Calculated properties

Formula, Space group, Theory, Remark, Result
MgO(100)/CaH2(001), -, r2SCAN+rVV10, -, work of separation 0.859 J/m^2; minimum distance across the interface d_min 2.05 Å; dipole-induced potential shift at the interface 0.0433 eV
RuAl(110) on top of NbC(001), -, r2SCAN+rVV10, -, "work of separation 2.99 J/m^2; effective work of adhesion min(W_sep, 2γ_metal) 2.99 J/m^2; wetting angle θ 83.9 °; interfacial spacing d 1.62 Å"
Co2FeSi(110)/Nb3Al2C(110), -, r2SCAN+rVV10, -, work of separation 3.68 J/m^2; minimum distance across the interface d_min 2.00 Å; contact potential difference (CPD) 0.505 eV
LiGa(110) on monoclinic Al2O3(100), -, r2SCAN+rVV10 with HSE06 band edges, this method failed a lab check: a barrier's change between two metals on one substrate, n-type SBH 1.88 eV; p-type SBH 4.76 eV
"Yb(110)/BP(110), fit 3", -, r2SCAN+rVV10, -, minimum distance across the interface d_min 2.37 Å; dipole-induced potential shift at the interface -2.57 eV
Al2SbAs, I-42d, "HSE06 with spin-orbit coupling where it matters, at 300 K", -, hole density-of-states effective mass (HSE06) 0.53 m_0
Ti(10-11)/CdCN2(01-12), -, r2SCAN+rVV10, this method failed a lab check: work of separation, work of separation 3.08 J/m^2
Li3P(0001)/RbHoSe2(0001), -, r2SCAN+rVV10, -, work of separation 0.417 J/m^2; minimum distance across the interface d_min 2.54 Å; dipole-induced potential shift at the interface 3.24 eV
CoZn3, P63/mmc, r²SCAN, -, E_f -0.01 eV atom⁻¹
"interface of InxAl1−xAs (x = 0.0625) with AlAs1−xSbx (x = 0.1875), coherently strained to (001)-oriented In0.75Al0.25P", -, HSE06 + spin-orbit coupling, -, conduction-band offset (AlAs0.8125Sb0.1875 minus In0.0625Al0.9375As) -0.00341 eV; valence-band offset (In0.0625Al0.9375As minus AlAs0.8125Sb0.1875) -0.210 eV; calculated energy gap of In0.0625Al0.9375As 1.84 eV; calculated energy gap of AlAs0.8125Sb0.1875 1.62 eV
Cu(110)/ZnTe(110), -, r2SCAN+rVV10, this method failed a lab check: work of separation, work of separation 1.56 J/m^2
TiS2(0001)/MgTe(10-10), -, r2SCAN+rVV10, -, work of separation 0.376 J/m^2; minimum distance across the interface d_min 2.52 Å; dipole-induced potential shift at the interface 0.267 eV
1L ZrSe3/Pt(100) interface, -, r2SCAN+rVV10 with HSE06 band edges, "the sheet didn't stay whole; this method failed a lab check: a barrier's change between two contacts, against spectra", n-type SBH 0.247 eV; p-type SBH 0.977 eV
rhombohedral Al2O3(01-12) on TiO2(100) [P42/mnm], -, r2SCAN+rVV10 with HSE06 band edges, -, valence-band offset (Al2O3 minus TiO2) -0.564 eV; conduction-band offset (Al2O3 minus TiO2) 4.26 eV
Pbcn Rh2S3(001) on P42/mnm MnF2(100), -, r2SCAN+rVV10, -, work of separation 0.824 J/m^2; minimum distance across the interface d_min 2.26 Å; dipole-induced potential shift at the interface 0.292 eV
Tc3Ag on amorphous Al2O3, -, r²SCAN, a learned potential made the glass, workfunction of the detached gate metal 4.03 eV; unrelaxed interfacial separation energy per unit area 1.02 J/m^2
Pn-3m Cu2O(110) on P63/mmc CaIn2P2(10-10), -, r2SCAN+rVV10, -, work of separation 1.12 J/m^2; minimum distance across the interface d_min 2.17 Å; dipole-induced potential shift at the interface 0.120 eV
P212121 BaGeO3(001) on Fd-3m Si(110), -, r2SCAN+rVV10, -, work of separation 1.08 J/m^2; minimum distance across the interface d_min 1.76 Å; dipole-induced potential shift at the interface -3.18 eV
Zr(0001)/Lu2Si2O7(110), -, r2SCAN+rVV10, -, minimum distance across the interface d_min 2.22 Å; dipole-induced potential shift at the interface 1.54 eV
InSe on MoTe2, -, r2SCAN+rVV10 with HSE06 band edges, -, conduction-band offset (InSe minus MoTe2) -0.291 eV
Ag(111) on CaPtF6(01-12), -, r2SCAN+rVV10 with HSE06 band edges, this method failed a lab check: a barrier's change between two metals on one substrate, n-type SBH 3.17 eV; p-type SBH 1.48 eV
Ama2 Sr2GeSe4(010) on P2/c ScNbO4(110), -, r2SCAN+rVV10 with HSE06 band edges, -, valence-band offset (Sr2GeSe4 minus ScNbO4) 2.95 eV; conduction-band offset (Sr2GeSe4 minus ScNbO4) 0.451 eV
Sb(0001) on Mg2SiO4(100) (olivine structure), -, r2SCAN+rVV10, -, interfacial spacing d 2.55 Å
scandium tellurate, P321, a fit to the RPA's screening (on r2SCAN's bands), -, inverse screening length 1.43 Å⁻¹